First-principles data

At the PBEsol level, tetragonal Zr₃CN₂(001) surface in I4/mmm (20.9 Å thick) (remark: doubtful: it includes the strain energy of another functional's geometry) shows a surface energy of 1.47 J/m2. According to LDA, a neutral native manganese interstitial (Mnᵢ) in tetragonal Mg₃MnTe₄ in P-4m2 (32 atoms/cell) (remark: doubtful: the moment doesn't fit the electron count, so bands are partly filled on this k-mesh) has a net spin magnetic moment per cell of 3.965 μ_B and a largest local spin magnetic moment μ_spin of 3.821 μ_B. At the PET-OMAD-S+D3(BJ) (machine-learned potential) level, rhombohedral lithium gallium selenide (LiGaSe₂) in R3m shows a softest optical mode frequency at q = 0 (negative if unstable) of 46.96 1/cm. According to PBE, a neutral Cs-on-K antisite (next to 2 Br and 4 I) in CsK2RbI2Br2 in I-4m2 (32-atom cell) has an average outward relaxation of the first-neighbor shell around the defect of 0.150 Å and a largest host-atom relaxation distance of 0.173 Å.